We ran HSE06 hybrid DFT on In3AlSb2As2 in C2, no. 5 (remark: without LO-TO splitting) and found that its highest phonon wavenumber at q = 0 (without LO–TO splitting) is 334 cm^-1.
We ran PET-MAD-S 1.6 (machine-learned potential) on PdIn2 in R-3m, no. 166 (remark: without LO-TO splitting) and found that its highest phonon wavenumber at q = 0 (without LO–TO splitting) is 162 cm^-1.
We ran DFT (PBEsol) on In4NP2As in Pmm2, no. 25 (remark: without LO-TO splitting) and found that its highest phonon wavenumber at q = 0 (without LO–TO splitting) is 393 cm^-1.
We ran r2SCAN meta-GGA on Ga3Al3P2Sb4 in P3m1, no. 156 (+0.75% [11-20] uniaxial strain) (remark: without LO-TO splitting) and found that its highest phonon wavenumber at q = 0 (without LO–TO splitting) is 419 cm^-1.